DFT results

Task: estimate the r2SCAN meta-GGA result for a (001)-oriented surface of CaPtP (space group No. 26) (terminated by Ca over Pt).
Answer: work function Φ 2.99 eV